Calculated properties

Formula & Case & Method & Remark & Result \\
\hline
amorphous HfO$_{2}$ surface with OH at an areal density of 6.7 nm⁻² & Cl atom (bonded to Zr, and to Hf of the surface; Cl-Zr 2.57 Å, Cl-surface Hf 2.62 Å) of intact adsorbed ZrCl4, adsorbed at a surface density of 0.84 × 10¹⁴ per cm² & HSE06 ΔSCF on r²SCAN+rVV10 geometries & not checked against measurements; one small patch, and a learned potential made the glass; a bond of the surface opens & chemical shift ΔE$_{b}$ of the chlorine 2p3/2 binding energy relative to chlorine bonded to zirconium in ZrCl$_{4}$ vapour -2.61 eV \\
bare RuAl(110) surface & Cl atom (bonded to Al) of intact adsorbed AlCl3, adsorbed at a surface density of 1.00 × 10¹⁴ per cm² & r²SCAN ΔSCF on r²SCAN+rVV10 geometries & not checked against measurements; at best metastable, as a reacted form is lower & Cl 2p3/2 CLS vs. Al-bonded Cl in gas-phase AlCl$_{3}$ (WF of the adsorbate-free surface added) -3.16 eV; initial-state contribution to the Cl 2p3/2 core-level shift relative to Cl bonded to Al in gas-phase AlCl$_{3}$, with the work function of the adsorbate-free surface added -0.57 eV; final-state relaxation contribution to the Cl 2p3/2 chemical shift from chlorine bonded to aluminum in the free AlCl$_{3}$ molecule, vacuum-referenced by adding the adsorbate-free surface's work function -2.59 eV \\
clean CoSi$_{2}$(111) with the surface stacking sequence Si/Co/Si & Cl atom (in ClHSi; bonded to Si) of reacted SiH2Cl2 (split into ClH2Si (on Co and Si) and Cl (on Co and Si)), adsorbed at a surface density of 0.91 × 10¹⁴ per cm² & PBEsol ΔSCF on r²SCAN+rVV10 geometries & not checked against measurements; other products may be lower & Cl 2p3/2 CLS vs. Si-bonded Cl in gas-phase SiH$_{2}$Cl$_{2}$ (WF of the adsorbate-free surface added) -2.09 eV \\
bare Cu(111) slab & Cl atom (bonded to Si, and to Cu of the surface) of intact adsorbed SiMe3Cl, adsorbed at a surface density of 1.14 × 10¹⁴ per cm² & PBEsol ΔSCF on r²SCAN+rVV10 geometries & not checked against measurements; the hole is probably overscreened in this small cell & core-level Cl 2p3/2 binding-energy shift (relative to Cl bonded to Si in gaseous SiMe3Cl, after adding the adsorbate-free surface's work function) -0.82 eV \\
amorphous InGaZnO$_{4}$ surface with OH at an areal density of 6.9 nm⁻² & Cl atom (bonded to Si; accepting 2 H bonds from O; one of 2 alike) of intact adsorbed Si2Cl6, adsorbed at a surface density of 0.86 × 10¹⁴ per cm² & HSE06 ΔSCF on r²SCAN+rVV10 geometries & not checked against measurements; one small patch, and a learned potential made the glass; the surface is metastable, as it has a lower form; at best metastable, as a reacted form is lower; a bond of the surface opens & chemical shift ΔE$_{b}$ of the chlorine 2p3/2 binding energy relative to chlorine bonded to silicon in Si$_{2}$Cl$_{6}$ vapour -3.05 eV \\
bare AlN(10-10) & Cl atom (bonded to Mo, and to Al of the surface) of intact adsorbed MoO2Cl2, coverage 1.08 per nm² & r²SCAN ΔSCF on r²SCAN+rVV10 geometries & not checked against measurements; partly dissociated, with a bond stretched by over 18%; at best metastable, as a reacted form is lower & chemical shift ΔE$_{b}$ of the chlorine 2p3/2 binding energy relative to chlorine bonded to molybdenum in MoO$_{2}$Cl$_{2}$ vapour -2.34 eV; initial-state Cl 2p3/2 chemical shift referenced to Mo-bonded Cl in the free MoO$_{2}$Cl$_{2}$ molecule -1.22 eV; screening contribution to the Cl 2p3/2 binding energy shift with respect to Cl bound to Mo in gaseous MoO$_{2}$Cl$_{2}$ -1.12 eV \\
β-Si$_{3}$N$_{4}$(0001) surface with 6.0 NH$_{2}$ and 6.0 NH groups per nm² & Cl atom (in Cl2Hf; bonded to Hf; one of 2 alike) of the adsorbed product of the step N-H* + N-HfCl3* → (N)2HfCl2* + HCl (earlier: HfCl4 binds at N-H and loses Cl as HCl), adsorbed at a surface density of 0.67 × 10¹⁴ per cm² & r²SCAN ΔSCF on r²SCAN+rVV10 geometries & not checked against measurements; the product may have lower forms & chemical shift ΔE$_{b}$ of the chlorine 2p3/2 binding energy relative to chlorine bonded to hafnium in HfCl$_{4}$ vapour -3.96 eV; initial-state Cl 2p3/2 chemical shift referenced to Hf-bonded Cl in the free HfCl$_{4}$ molecule -2.96 eV; screening contribution to the Cl 2p3/2 binding energy shift with respect to Cl bound to Hf in gaseous HfCl$_{4}$ -1.00 eV \\
bare Mo(110) slab & Cl atom (bonded to 3 Mo of the surface) of the adsorbed product of the step TiCl4 → TiCl3* + Cl*, adsorbed at a surface density of 0.89 × 10¹⁴ per cm² & RPBE ΔSCF on r²SCAN+rVV10 geometries & not checked against measurements; the product may have lower forms & Cl 2p3/2 CLS vs. Ti-bonded Cl in gas-phase TiCl$_{4}$ (WF of the adsorbate-free surface added) -2.06 eV \\